Simulation summary

r2SCAN+rVV10 run on shorted Hf0.5Zr0.5O2 FeCAP (Pca21 phase, (001) orientation) with IrAl(110) on both sides, 8 cation planes thick, ordered alloy, CsCl-type IrAl strained to fit the film, abrupt single-domain model, polarization counted from cubic fluorite, polarized from bottom to top, with one O moved from the film's outermost layer into the electrode at the top interface, one per 79 Å², neutral cell (remark: not checked against measurements; an electrode reconstructed; the defect may be spread over several sites) finished: distance from the moved O to the nearest Al (after relaxation) = 1.79 Å